First-principles data

Task: estimate the optB88-vdW on rev-vdW-DF2 geometries result for an ordered monolayer of the carboxylic acid C12H24O2 (R-COOH → RCOO* + H*, R = undecyl, H* on a surface anion) on TiO₂(101) (anatase, clean surface) (remark: not checked against measurements; a small difference, which magnifies errors).
Answer: energy change per molecule added on taking the packing density from 2.58 to 3.45 per nm² (negative if energy is released) -2.6 eV and energy change per molecule added on taking the packing density from 3.45 to 5.17 per nm² (negative if energy is released) -2.6 eV